Computed values

[PBEsol] Na2SiSO6 (R3, rhombohedral) (remark: without LO-TO splitting): top zone-centre optical mode = 888 cm⁻¹